Computed values

With r²SCAN, we obtain for an O atom (bonded to 1 In and 3 Zn; 3.69 Å from the defect) at an O vacancy (charge 0; the missing O was bonded to 2 In and 2 Zn; nearest metals Zn at 1.8 Å, In at 2.2 Å, In at 2.2 Å, Zn at 2.4 Å and Zn at 3.1 Å) in a-InZnO (In:Zn = 1:3) (remark: such values missed their lab check; a learned potential made the glass; it may ionize in a larger cell) a ¹⁷O QCC (C_Q) of -2.60 MHz and an EFG tensor asymmetry of 0.67.

Calculations on Hf on In's site next to interstitial O in bixbyite In2O3 (Ia-3) (charge 0, spin 1/2, on the In site with 6 O at a mean 2.19 Å, about C1 symmetry, nucleus: In with 6 O at 2.12 to 2.27 Å, 2.58 Å from the atom with the most spin) with r2SCAN on HSE06 geometries (remark: this charge is never the stable one; the sign means little, as η is near 1) yield an e²Qq/h of ¹¹⁵In of -151 MHz.

Calculations on intact adsorbed HfCp(NMe2)3 on bare Si0.5Ge0.5(100) in the p(2×2) buckled-dimer reconstruction (coverage 0.82 per nm²) with r2SCAN on r2SCAN+rVV10 geometries (remark: one random arrangement of the alloy; partly dissociated, with a bond stretched by over 18%; at best metastable, as a reacted form is lower) yield an adsorbate-induced vacuum level shift relative to the adsorbate-free surface of -1.09 eV.

With r2SCAN + T-matrix, we obtain for chromium substituting for gallium (Cr_Ga) in ZB GaAs (neutral, 3 unpaired electrons) (remark: not checked against measurements; leaves out scattering by the defect's spin or reorientation; rough, as its electronic state depends on the k-points) a lowest resonance frequency in phonon scattering from the phase shifts, including broad resonances of 0.99 THz.

With r2SCAN+rVV10, we obtain for the reaction Si-Si + HCl → Si-Cl + H-Si of one molecule with one Si-Si bond in Si44O66 model of amorphous SiOₓ with x = 1.5 (at one 2.3 Å bond picked for a low transition state, with the attacked Si bonded to 2 O and 2 Si, and the leaving Si to 3 O and 1 Si at angles of 107°, 108° and 116° to the bond) (remark: this method missed its lab check on reaction energies; the glass is a bond-switching model) a reaction energy ΔE referenced to the isolated molecule and the bare glass, negative if favorable of -0.27 eV.

With r²SCAN, we obtain for an O atom (bonded to 2 Ga and 1 Zn; 2.42 Å from the defect) at interstitial H (charge -1; as H on metal; nearest metals Zn at 1.6 Å, Ga at 2.1 Å, Ga at 2.4 Å, Zn at 3.0 Å and Zn at 3.1 Å) in a-GaZnO (Ga:Zn = 1:1) (remark: not checked against measurements; a learned potential made the glass; usually not the lowest form at this charge; without the cell's charged background, about 0.2 eV higher per unit of positive charge; with the core hole its sign may differ) an initial-state contribution to the O 1s binding energy shift from the average over O atoms in the defect-free film of -0.23 eV and an initial-state ΔBE(O 1s) vs. the same atom without the defect of -0.40 eV.

Calculations on the reaction iPr-amd* → CH3CH(CH3)NC(CH3)N* + CH3CHCH3* on Al/Cu-terminated θ-CuAl2(101) (iPr-amd: N,N'-diisopropylacetamidinate) with r2SCAN+rVV10//rev-vdW-DF2 (remark: not checked against measurements) yield a reaction energy with each species adsorbed separately of -0.65 eV.

Calculations on polar o-HfO2 co-doped on the cation sublattice with Al (3.12%) and V (3.12%) (stress-free, one quasi-random Hf30AlVO64 cell, uniform polarization reversal with the polar and spacer layers swapping roles) with HSE06 on r2SCAN+rVV10 geometries yield a calculated band gap (at the transition state) of 3.4 eV.

Calculations on an antiparallel bilayer of Bi2Te3 with its upper layer shifted 5/12 of the cell's long diagonal from AbCaB BaCbA stacking (sites lettered from the bottom, anions in capitals, AbCaB CbAcB is at 1/3) with r2SCAN+rVV10 (remark: not checked against measurements) yield an energy relative to AbCaB CbAcB stacking of 17.02 meV per unit cell, a van der Waals gap (distance between facing atomic planes) of 3.184 Å and a potential step ΔV (upper minus lower vacuum) of 29.3 mV.

Calculations on the second intermediate formed during Si–N scission of SiF3-N(SiH3)2 (Si3N4 cluster model) by aqueous H3PO4 (no further explicit waters, etchant at 1 mol/L, associative path; at this point: adduct) with ωB97M-V/SMD//B3LYP-D4 yield a Wiberg bond order between the central Si and the leaving N of 0.46, an IAO partial charge of the central Si of 2.02 e, an intrinsic atomic orbital (IAO) charge of the departing nitrogen of -1.10 e and a Si-O WBO (newly formed bond) of 0.62.

Calculations on an O atom (bonded to 4 In at 2.14 to 2.33 Å) in a-InZnO (In:Zn = 2:1) (defect-free, quenched sample 7) with HSE06 on r2SCAN geometries (remark: such values missed their lab check; a learned potential made the glass) yield a ¹⁷O QCC (C_Q) of -1.63 MHz.

With rev-vdW-DF2, we obtain for one iridium atom incorporated on the aluminum sublattice in the outermost plane of the aluminum-terminated (110) face of Al3Ta a signed vertical distance of Ir above the clean slab's top atoms of -0.16 Å, an Ir displacement from the ideal lattice site of 0.16 Å, a d_min(Ir–Al) of 2.47 Å, a d_min(Ir–Ta) of 2.77 Å, a partial charge on Ir from Bader analysis of -2.56 e and a maximum host-atom displacement of 0.15 Å.

With DD-r2SCAN, we obtain for a nitrogen–scandium defect pair (N_O–Sc_Hf) in polar orthorhombic HfO2 (Pca2_1) (in its lowest form at each charge) (remark: not checked against measurements) a minimum eigenvalue of the elastic dipole tensor P(q = +2), electron chemical potential at the VBM (positive for a defect that expands the host) of -2.5 eV, an intermediate principal component of the defect elastic dipole in charge state +2, Fermi energy at the valence-band maximum, positive for a defect that expands the host of 5.9 eV and a P_max(q = +2, EF = E_VBM), largest eigenvalue of the elastic dipole tensor (positive = expansion) of 12.1 eV.

Calculations on an unsupported Ø 0.8 nm nanowire with [110] axial orientation, made of Al2Sc (Fd-3m) (15 atoms per repeat, as Al10Sc5) with RPBE on rescaled r2SCAN geometries yield a highest atom-resolved magnetic moment of 0.39 μ_B, a minimum atomic magnetic moment m_min (negative when opposite to the largest moment) of 0.00 μ_B and a Σμ_i over all atoms in the 15-atom cell of 1.33 μ_B.

With harmonic transition-state theory on optB88-vdW//rev-vdW-DF2, we obtain for the reaction IrCl(CO)3* → Ir(CO)3* + Cl* on Si-terminated IrSi(011) (axes b < a < c) precovered with 7.6 Cl per nm² (1.57 nm² cell) (remark: the same calculation in rev-vdW-DF2 missed its lab check on clean surfaces' barriers; a bond is so stretched that an adsorbate may be little more than its pieces; the layer rearranges into a higher form than its reference, and a lower one may exist; an adsorbed state may be short-lived; it may split as it lands; the barrier may be far too high, as the path may not begin at the reactant's lowest pose; may be too fast, as any rise to the separated fragments isn't counted) a log10(kf/s⁻¹) at 200 °C of 3.0, a log10(kf/s⁻¹) at 300 °C of 4.7 and a log10(kf/s⁻¹) at 400 °C of 5.8.

With PBEsol on r2SCAN geometries, we obtain for an interstitial germanium atom (Ge_i) in Ti3SiC2 (P6_3/mmc) (remark: not checked against measurements; it pushes an atom of Si off its site) a dissolution energy of Ge, referenced to bulk Ge of 0.90 eV.

With LAK on r2SCAN geometries, we obtain for a Ga atom (bonded to 4 O; 3.79 Å from the defect) at an O vacancy (charge +2; the missing O was bonded to 3 Ga; nearest metals Ga at 2.4 Å, Ga at 2.8 Å, Ga at 2.9 Å, Ga at 3.2 Å and Ga at 3.3 Å) in amorphous In-Ga-Zn oxide (In:Ga:Zn = 1:4:1) (remark: such values missed their lab check; a learned potential made the glass; includes a lasting rearrangement of the glass) a ⁷¹Ga quadrupole coupling constant (C_Q) of 14.6 MHz.

With r²SCAN, we obtain for O_i near SiO2/4H-SiC on the polar (0001) and (0001̄) faces (model 3) (2.8 Å into the amorphous SiO2 from interface 1, the Si face, (0001), of 4H-SiC against SiO2, bonded to 2 Si at charge 0, bonded to 2 Si at charge -2) (remark: one site in one model; the defect moves or rebonds away from this site; the same calculation in HSE06 missed its lab check) a defect effective U parameter centered on charge state -1 of 0.73 eV.

With RPBE//rev-vdW-DF2, we obtain for Al(C2H5)F adsorbed on Al-terminated Ni2Al3(10-11) (remark: the same calculation in rev-vdW-DF2 missed its lab check) a formation energy referenced to solid Al and gas-phase CH4, HF and H2 of -0.47 eV.

Calculations on O_i close to the Si(001)–Si4O5N2 boundary (2.7 Å into the amorphous Si4O5N2 from interface 1, bonded to 1 N + 1 Si at charge 0, bonded to 2 Si at charge -2) with HSE (remark: one site in one model; not converged with the cell's size; this method missed its lab check) yield a Fermi level above the amorphous Si4O5N2 VBM at which charge states -1 and -2 have equal formation energy of 3.00 eV and a (-1/-2) charge transition level below the CBM of amorphous Si4O5N2 of 3.00 eV.

Calculations on a magnesium–oxygen defect pair (Mg_Si–O_C) in 4H-SiC (4H polytype, charge +1, spin 1/2, on the hexagonal site of C and the quasi-cubic site of Si, about C1 symmetry, nucleus: Mg with 3 C at 2.05 to 2.16 Å and 1 O at 2.09 Å, part of the defect, 2.16 Å from the atom with the most spin) with HSE (remark: the isotropic part lacks core polarization) yield a ²⁵Mg isotropic hyperfine coupling constant of 7.45 MHz and a b(²⁵Mg) = (A∥ − a)/2 of -3.58 MHz.

Calculations on a 4-atom In cluster on Mo(110), with half a layer of O in threefold hollows (2×1) (lowest form found, unreacted with the surface) with RPBE (remark: the same calculation in r2SCAN+rVV10 missed its lab check) yield an energy gain per atom on clustering of isolated adatoms (positive if clustering is favourable) of -0.02 eV, an adatom detachment energy (one atom, final state an isolated adatom) of -0.12 eV, an energy released per atom on forming the adsorbed cluster from free gas-phase atoms (positive if exothermic) of 2.02 eV and a fragmentation energy into adsorbed clusters of 2 and 2 atoms of -0.17 eV.

Calculations on the etch step (*O)3Si(OH) + HF(g) + NH3(g) → (*O)3SiF + H2O(g) + NH3(g) (HF replacing OH, with NH3 as the proton's relay) on α-quartz SiO2(10-10) at 7.6 vicinal silanol groups/nm² (1.31 nm² cell) with RPBE//r2SCAN+rVV10 (remark: r2SCAN+rVV10 missed its lab check on barriers; a higher saddle may lie on the way; a proton is already shared or passed in the adsorbed state; the saddle covers only a later part of the step) yield a reaction barrier measured from the adsorbed initial state of 1.54 eV and a ΔE_overall (maximum of later-state minus earlier-state energy, incl. desorption) of 1.54 eV.

Calculations on an In vacancy with added H (charge +1; spin moment 1 μB; 1.6 Å into the amorphous In3GaZn2O8 from the interface; nearest its centre are Zn at 1.1 Å, O at 1.6 Å and O at 2.0 Å) in a stack of a-Al2O3 on a-In3GaZn2O8 with PBEsol on HSE06 geometries (remark: atoms' shifts narrowly missed their lab check; one small model of the interface; the passivant doesn't stay bonded at the defect) yield a defect-induced initial-state Ga 2p core-level shift for one atom 3.2 Å from the defect center of 0.45 eV, a defect-induced initial-state In 3d core-level shift for one atom 3.2 Å from the defect center of 0.27 eV, a defect-induced initial-state O 1s core-level shift for one atom 3.5 Å from the defect center of 2.60 eV, a defect-induced initial-state O 1s core-level shift for one atom 3.6 Å from the defect center of 3.27 eV, a defect-induced initial-state In 3d core-level shift for one atom 3.7 Å from the defect center of -0.02 eV and a defect-induced initial-state Al 2p core-level shift for one atom 3.9 Å from the defect center of 0.39 eV.